First-principles data

compound & space group & system & method & remark & result \\
\hline
Ag$_2$BaGe$_2$ & I4/mmm & (100) slab, film 4.6 angstroms in thickness & r2SCAN+SOC & - & density of states within about 0.2 eV of the Fermi level 0.674 states/eV per atom \\
Zn$_2$Ni$_3$W & P4/mmm & (110) slab, film 5.6 angstroms in thickness & r2SCAN & - & density of states within about 0.2 eV of the Fermi level 0.643 states/eV per atom \\
Hf$_4$MgN$_5$ & I4/m & (110) slab, film 10.0 angstroms in thickness & PBEsol & - & density of states within about 0.2 eV of the Fermi level 0.338 states/eV per atom \\
SnPd$_2$Pt$_2$ & - & (100) surface slab, t$_{film}$ ≈ 9 Å, surface ∥ parent {100}_tet, Ni replacing the outermost Pd & r2SCAN & - & density of states within about 0.2 eV of the Fermi level 0.634 states/eV per atom; spin polarisation near the Fermi level -30.61 %; largest spin moment on one atom 1.096 μB \\
Al$_2$Co$_3$Mg & - & (110) surface slab, thickness ≈ 8 Å, In substituted for the outermost Al & r2SCAN & - & density of states within about 0.2 eV of the Fermi level 0.516 states/eV per atom; spin polarisation near the Fermi level -21.95 %; largest spin moment on one atom 1.730 μB \\
Si$_4$C & I4$_1$/amd & - & BEEF-vdW & - & density of states within about 0.2 eV of the Fermi level 0.089 states/eV per atom \\
MoW$_2$ & - & (101) surface slab, ~12 Å thick ({310} of the parent cubic lattice), outermost W replaced by Ta & HSE06 & - & density of states within about 0.2 eV of the Fermi level 0.418 states/eV per atom \\
Ni$_2$BaSi & P6$_3$/mmc & (11-20) slab, film 10.0 angstroms in thickness & HSE06 & doubtful & density of states within about 0.2 eV of the Fermi level 0.542 states/eV per atom \\
Ca4Ga2Al & R-3m & - & LDA & - & density of states within about 0.2 eV of the Fermi level 0.614 states/eV per atom \\
NiPtY & P-62m & (10-10) slab, film 5.9 angstroms in thickness & PBEsol & - & density of states within about 0.2 eV of the Fermi level 0.885 states/eV per atom \\
CrW & P4/nmm & (001) slab, film 12.0 angstroms in thickness & PBEsol & - & density of states within about 0.2 eV of the Fermi level 1.026 states/eV per atom \\
YbIn3 & Pm-3m & (111) surface, 7.9 Å film & r2SCAN+SOC & - & density of states within about 0.2 eV of the Fermi level 2.224 states/eV per atom \\
Sc$_3$GeS$_2$ & P-3m1 & (11-20) slab, film 7.4 angstroms in thickness & HSE06 & - & density of states within about 0.2 eV of the Fermi level 0.367 states/eV per atom \\
ScLaSe$_2$ & R-3m & (11-20) slab, film 11.9 angstroms in thickness & mTASK & - & density of states within about 0.2 eV of the Fermi level 0.400 states/eV per atom \\
Ru$_2$TaMg & Fm-3m & (110) slab, film 8.8 angstroms in thickness & HLE17 & - & density of states within about 0.2 eV of the Fermi level 0.684 states/eV per atom \\
Mo$_{13}$W$_2$ & P-1 & (001) slab, film 12.8 angstroms in thickness & HSE06 & doubtful: a label or description may not fit the structure that was computed & density of states within about 0.2 eV of the Fermi level 0.503 states/eV per atom \\
Cu$_3$Ni$_3$Ti$_2$ & R32 & - & SOGGA & - & density of states within about 0.2 eV of the Fermi level 0.497 states/eV per atom \\
Zn$_2$Ni$_3$Ti & P-3m1 & (10-10) slab, film 3.5 angstroms in thickness & PBEsol & - & density of states within about 0.2 eV of the Fermi level 0.557 states/eV per atom \\
InZnF$_6$ & R-3 & (11-20) slab, film 5.3 angstroms in thickness & r2SCAN & - & density of states within about 0.2 eV of the Fermi level 1.031 states/eV per atom \\
Co$_2$Ge$_3$ & C2/c & - & r2SCAN & - & density of states within about 0.2 eV of the Fermi level 0.393 states/eV per atom \\
GeSiCSn & Pmm2 & - & r2SCAN+SOC & - & density of states within about 0.2 eV of the Fermi level 0.141 states/eV per atom \\
InZn$_3$ & - & (001) surface slab, thickness ≈ 8 Å, Cd substituted for the outermost In & PBEsol & doubtful & density of states within about 0.2 eV of the Fermi level 0.395 states/eV per atom \\
VTiZr$_2$C$_4$ & R3m & (11-20) slab, film 7.9 angstroms in thickness & vdW-DF2 & - & density of states within about 0.2 eV of the Fermi level 0.367 states/eV per atom \\
Fe5Ni7 & C2/m & (100) surface, 15.8 Å film & r2SCAN & - & density of states within about 0.2 eV of the Fermi level 0.712 states/eV per atom; spin polarisation near the Fermi level -48.61 %; largest spin moment on one atom 3.264 μB \\
Sn$_4$Cu$_2$Au & R-3m & (0001) slab, film 8.9 angstroms in thickness & r2SCAN & - & density of states within about 0.2 eV of the Fermi level 0.405 states/eV per atom \\
D023 Ag$_3$Mg & - & (100) slab, film 8.1 angstroms in thickness & r2SCAN+rVV10 & - & density of states within about 0.2 eV of the Fermi level 0.285 states/eV per atom \\
NiCo & R-3m & (0001) slab, film 8.0 angstroms in thickness & PBEsol & - & density of states within about 0.2 eV of the Fermi level 1.340 states/eV per atom; spin polarisation near the Fermi level -75.64 %; largest spin moment on one atom 1.669 μB \\
Al$_2$AuZr & - & (001) surface slab, thickness t ≈ 13 Å (ordered-cell indices), In substitution at the outermost Al sites & r2SCAN & - & density of states within about 0.2 eV of the Fermi level 0.622 states/eV per atom \\
ZnAu$_2$MgBa & - & (100) surface slab, thickness ≈ 9 Å, Ag substituted for the outermost Au & WC & - & density of states within about 0.2 eV of the Fermi level 0.524 states/eV per atom \\
Sr4Cu2Al3 & C2/m & - & r2SCAN+SOC & - & density of states within about 0.2 eV of the Fermi level 0.620 states/eV per atom \\
Sn$_2$Pd$_4$YMg & R-3m & - & PBEsol & - & density of states within about 0.2 eV of the Fermi level 0.407 states/eV per atom \\
V$_3$AsN & Cmcm & (110) slab, film 11.7 angstroms in thickness & HSE06 & doubtful: the cells may differ in a second way, such as a distortion that only some of them made, so their differences needn't come from the stated change & density of states within about 0.2 eV of the Fermi level 0.377 states/eV per atom \\